With HSE06, we obtain for the (11-20) surface of ZnO (R3m) (8.1 Å film) an ionization potential of 6.85 eV. When ZnO (P63mc) is measured, the ionisation energy is 8 eV (approximate).